Computed values

| compound | system | theory | remark | result |
|---|---|---|---|---|
| zinc-blende GaAs | substitutional Si impurity at the As site complexed with an As-site vacancy, in its lowest form at each charge | HSE06 | - | transition level above valence band (+2/0) 0.33 eV; pressure coefficient of the transition level's height above the valence band (+2/0) -97 meV/GPa; pressure coefficient of the transition level's depth below the conduction band (+2/0) 214 meV/GPa |
| (101) face of alpha-cristobalite SiO₂ carrying 4.9 hydroxyls per square nanometre as single silanols | surface O atom (bonded to H and Si, and to V of the adsorbate; level with the adsorbate-free surface's top heavy atom) beside the adsorbed product of the step O-VCl3* + H2O + H2O → O-VCl2(OH)* + HCl + H2O (earlier: VCl4 binds at O-H and loses Cl as HCl), coverage 0.61 per nm² | r2SCAN+rVV10 | the product may have lower forms | bond length O-H 0.97 Å; bond length O-Si 1.66 Å; bond length O-V (to the adsorbate) 2.25 Å |
| otherwise H-passivated (110) surface of Si | band of the Si-H stretch of SiH bonded to three Si (2 modes per cell) beside the reacting site before the step Ge2H6(g) → GeH3* + GeH3* (at two bonded surface atoms (bare Ge and bare Ge)), 1.3 nm² cell | rev-vdW-DF2 | - | mean length of the stretching bonds 1.509 Å |
| the reactant complex of the gas-phase protolysis TaF5 + CH3C(O)OH → Ta(CH3C(O)O)F4 + HF | singlet | ωB97X-D3(BJ) | - | entropy at 298 K and 1 bar relative to the separated reactants -166.4 J/(mol K); total Hirshfeld charge on the first reactant's atoms -0.25 e |
| a-Ga-Zn-O (cation ratio Ga:Zn = 1:5) | O atom (neighbours Ga at 1.82 Å (which has 4 O), Zn at 1.96 Å (4 O), Zn at 1.97 Å (4 O)), defect-free, quenched sample 4, 1 eV broadening, energy scale calibrated to ZnO's measured peak | r2SCAN with half a core hole | such values missed their lab check; a learned potential made the glass | onset of the O K-edge absorption (where the cross-section reaches 0.25 Mb) 532.06 eV; centroid of the O K-edge absorption (over 528 to 548 eV) 538.83 eV; peak energy of the O K-edge absorption (1st of 2 peaks) 535.2 eV; peak energy of the O K-edge absorption (2nd of 2 peaks) 542.5 eV |
| CH₃OH(ads) → CH₃O(ads) + H(ads) on acetylacetonate-covered Rh(111) (1.3 ligands/nm²) | 1.57 nm² cell, acac: acetylacetonate | rev-vdW-DF2 | this method missed its lab check on clean surfaces' barriers; the clean surface's cell may differ in width | energy of the transition state less that on the clean surface, both relative to the gas -0.06 eV |
| GaSb-I | Sb-site vacancy complexed with the H interstitial, in its lowest form at each charge | DD-r2SCAN | not checked against measurements | relaxation volume (charge 0) -16.7 Å³; slope of the formation energy with tensile biaxial strain in the (001) plane (charge 0, minimum over orientations) 18 meV/%; slope of the formation energy with tensile biaxial strain in the (001) plane (charge 0, maximum over orientations) 162 meV/%; slope of the formation energy with tensile strain under uniaxial stress along [110] (charge 0, minimum over orientations) -8 meV/%; slope of the formation energy with tensile strain under uniaxial stress along [110] (charge 0, maximum over orientations) 145 meV/% |
| parallel-plate capacitor of wurtzite-type Al₀.₆₇Sc₀.₃₃N(0001) with both Pt(111) plates grounded | 8 cation planes thick, ordered alloy with zigzag chains of the rarer cation, fcc Pt strained to fit the film, abrupt single-domain model, with Al in place of the metal of the electrode's first plane at its top interface, polarized away from the top interface | TASK on r2SCAN+rVV10 geometries | not checked against measurements; an electrode reconstructed | shift of the top interface's electron barrier from the unmodified interface's 0.30 eV |